Computed values

| Formula | Space group | Case | Method | Remark | Result |
|---|---|---|---|---|---|
| C₂H₆Te₆ | P2₁/c | - | r²SCAN+D3(BJ) | - | heat of formation 0.4 eV per atom |
| MnFeCo₃Pd₃ | P4mm | at the lattice parameters of MnFeCo₃Ni₃ | PBEsol | - | net magnetization 1.0 μ_B/atom |
| Ge₃Sn₂S₃Te₂ | Cm | - | PET-OMAD-S (machine-learned potential) | without LO-TO splitting | highest-frequency Γ mode without LO–TO splitting 239 cm^-1 |
| Pb₃Nb₂O₈ | R3̄m | - | HSE06 | - | heat of formation -2.0 eV per atom |
| AgCuSe | P63/mmc | - | PBEsol | - | heat of formation 0.0 eV per atom |
| NiTa₂O₆ | Cmmm | - | MACE-MPA-0 (machine-learned potential) | not the ground state | K0 186 GPa |
| Ru2Co3PtAl6 | P4/mmm | - | r²SCAN | - | transverse sound velocity vt of the polycrystalline aggregate 3.743 km s⁻¹; elastic Debye temperature θD 533.0 K |
| BaBi₂ | Cmcm | - | MACE-MPA-0 (machine-learned potential) | - | lowest zone-center optical phonon frequency (negative if imaginary) -62.28 cm^-1 |